Computed values

compound & space group & system & theory & result \\
\hline
MgZr4Rh5 & P4/mmm & (101) surface, 12.7 Å film & hybrid DFT (HSE06) & average DOS within approximately ±0.2 eV of the Fermi level 0.519 states/eV per atom \\
NbWMo2C2 & P2_1 & - & DFT (PBEsol) & Debye temperature Θ_D from the average sound velocity 553.2 K \\
BaSr2Mg & C2/m & Mn on the Mg site (MnMg), substitution level 1/8 & DFT (PBEsol) & substitution energy E_sub 1.8 eV \\
NbV3Te8 & R-3m & atomically thin sheet, N = 2 layers & r2SCAN+rVV10 & magnetic moment per atom 0.4 μB per atom \\